Q: What does HSE06 hybrid DFT give for the cubic AlTl2NaF6 (1 1 0) surface (No. 225) (5.9 Å slab)?
A: The γ_surf is 0.29 J/m².

Q: What does HSE06 hybrid DFT give for the tetragonal Ru2Ti3 (1 0 1) surface (No. 123) (9.0 Å slab) (remark: doubtful: it includes the strain energy of another functional's geometry)?
A: The γ_surf is 2.89 J/m².

Q: What does DFT (PBEsol) give for the (110) surface of IrNiCu2 (P4mm) (7.4 Å film)?
A: The γ_surf is 2.42 J/m².

Q: What does HSE06 hybrid DFT give for the (110) surface of PdNi2Al3 (P4/mmm) (8.2 Å film) (remark: doubtful: it includes the strain energy of another functional's geometry)?
A: The γ_surf is 1.58 J/m².